Computed values

According to r2SCAN, interstitial He in TiSi2 in Fddd (other low-energy He site, coordination shell 2 Ti + 1 Si, distance to nearest ideal Si position 1.34 Å) has a minimum He-Ti distance of 1.75 Å and a minimum He-Si distance of 2.02 Å.